{"compound": "HfO2", "space_group": "Pca21", "system": "N on O's site next to Sc on Hf's site, charge +1, spin 1/2, on the O site with 3 Hf at a mean 2.10 Å, about C1 symmetry", "method": "PBEsol on HSE06 geometries", "remark": "the electron may be partly the host's own", "net spin magnetization summed over all Hf sites [electrons]": 0.02, "net spin magnetization summed over all N sites [electrons]": 0.71, "net spin magnetization summed over all O sites [electrons]": 0.27, "net spin magnetization summed over all Sc sites [electrons]": 0.01}